Calculated properties

Q: What does PBEsol give for a single Ag adatom on Pd(111)?
A: The nearest-neighbour distance to Pd at the saddle point for the most facile hop is 2.60 Å, the transition-state height above the clean surface's topmost atom, for the lowest-barrier hop is 2.11 Å, the Bader charge at the transition state of the lowest-barrier hop is 0.18 e and the absolute Hirshfeld spin moment of the adatom at the saddle point of the easiest hop is 0.00 μB.

Task: estimate the r²SCAN+rVV10 result for a single Mo atom adsorbed on a pseudomorphic Pd single layer on Mo(110) (remark: functionals disagree on its spin; the added element's arrangement is assumed).
Answer: nearest-neighbour distance to Pd at the saddle point for the most facile hop 2.60 Å, transition-state height above the clean surface's topmost atom, for the lowest-barrier hop 2.17 Å, Bader charge at the transition state of the lowest-barrier hop 0.44 e and absolute Hirshfeld spin moment of the adatom at the saddle point of the easiest hop 4.27 μB

Task: estimate the r²SCAN+rVV10 result for a single Pd adatom on a monolayer of Pd adopting the in-plane lattice of Ru(0001) (remark: the added element's arrangement is assumed).
Answer: nearest-neighbour distance to Pd at the saddle point for the most facile hop 2.53 Å, transition-state height above the clean surface's topmost atom, for the lowest-barrier hop 2.04 Å, Bader charge at the transition state of the lowest-barrier hop 0.00 e and absolute Hirshfeld spin moment of the adatom at the saddle point of the easiest hop 0.00 μB